{"compound": "In2S", "space_group": "P-3m1, No. 164", "method": "r2SCAN+rVV10", "net spin moment [μ_B/atom]": 0.0}
{"compound": "BaAuBi", "space_group": "P-6m2, No. 187", "method": "r2SCAN with spin-orbit coupling", "energy gap at the r²SCAN level with spin–orbit interaction [eV]": 0.00, "r2SCAN topological gap [eV]": 0.00}
{"compound": "MgCu2-type YPt2", "method": "r2SCAN+rVV10", "net spin moment [μ_B/atom]": 0.0}
{"compound": "Na5O2Cl", "space_group": "R3m", "method": "HSE", "calculated bandgap energy [eV]": 2.6}
{"compound": "BaBi", "space_group": "Cmmm", "method": "r2SCAN+rVV10", "net spin moment [μ_B/atom]": 0.0}
{"compound": "Sr2AlSbO6", "space_group": "Fm-3m, No. 225", "method": "G₀W₀@r2SCAN", "calculated difference between the direct and fundamental G0W0 band gaps without excitonic effects [eV]": 0.00}
{"compound": "NiBeSi", "space_group": "Pnma, No. 62", "system": "NM calculation", "method": "r²SCAN", "enthalpy of formation [eV per atom]": -0.3}
{"compound": "PrPd5Cu2", "space_group": "I4/mmm, No. 139", "method": "phonons alone in r2SCAN, at 300 K", "r2SCAN electron mean free path at 300 K [nm]": 19.0}
{"compound": "RbGaH4", "space_group": "F-43m, No. 216", "method": "r²SCAN", "wavenumber of the strongest IR band [cm-1]": 1825, "integrated intensity of the strongest infrared band [km/mol per formula unit]": 1835, "ΣI_IR/V (all modes) [km/mol per Å³]": 34.03, "fraction of the total IR intensity in the strongest line [%]": 50, "maximum zone-center phonon frequency without the nonanalytic correction [cm-1]": 1868}
{"compound": "Zn2(NH2)F3", "space_group": "Cm, No. 8", "method": "GGA-PBEsol", "net spin moment [μ_B/atom]": 0.0}
{"compound": "CsSiBr3", "space_group": "P21/m, No. 11", "method": "r2SCAN+rVV10", "crystallographic density D_x [g/cm^3]": 3.68, "energy relative to competing phases [meV/atom]": 137, "energy of cohesion [eV per atom]": 3.14}
{"compound": "Ga2GeO5", "space_group": "C2/c, No. 15", "method": "r²SCAN", "enthalpy of formation [eV per atom]": -1.9}